Formula, Symmetry, Case, Theory, Remark, Surface energy [J/m2]
Te, Pm-3m, "(001) surface, 12.8 Å film", DFT-LDA, doubtful: it includes the strain energy of another functional's geometry, 0.3